DFT results

trigonal RbCdBiI6 in P312, at 3 GPa / r2SCAN / volume strain ε_V: -15.84 %
orthorhombic Cd4SnSe5 in Imm2 / BEEF-vdW / E_form: -0.5 eV atom⁻¹
Heusler ScPd2In in Fm-3m / PBEsol / cell volume per atom: 17 Å3/atom
Y2Se2Te in Immm, on the lattice of Sc2Se2Te / HSE06 / theoretical direct gap E_g,dir: 2.051 eV
tetragonal CaSiN2 in I-42d / PBEsol / Debye temperature from elastic wave velocities: 700.2 K
tetragonal Li2AlInSe4 in I-4 / HISS / cell volume per atom: 24 Å3/atom
Ge2BiSbSe5 in R3m / optB86b-vdW / theoretical electronic band gap: 0.0 eV
orthorhombic AlIn3AsBi3 in Pmm2 / N12 / density of states N(E) averaged over approximately E_F ± 0.4 eV: 0.117 states/eV per atom / excess enthalpy over a mechanical mixture of Pmm2 Al4AsBi3 and Pmm2 In4AsBi3: 9.965 meV per atom
RuPtNiAl3 in P4mm / SevenNet-l3i5 (machine-learned potential) / lowest zone-centre optic mode frequency (negative when imaginary): 60.78 1/cm
monoclinic ordered Sr0.75Ca0.25Ag2 in Cm / SevenNet-l3i5 (machine-learned potential) / E_form: -0.3 eV atom⁻¹
tetragonal YLuV2O8 in I-4m2 / PBEsol / arithmetic mean of the Voigt and Reuss shear moduli: 52.99 GPa / polycrystalline Young's modulus (Hill): 141.4 GPa / elastic modulus C11: 256.6 GPa / elastic modulus C12: 53.18 GPa / elastic modulus C13: 90.03 GPa
trigonal CdGa2SiO6 in P-3m1 / LDA / harmonic mean of the directional hole effective masses: 1.196 m0